[DFT (PBEsol)] Sc3Hf3MnTe2 in P-62m: heat of formation = -0.59 eV/atom
[vdW-DF2] Sc3Cu3Se4S2 in Cm, monoclinic: heat of formation = -1.23 eV/atom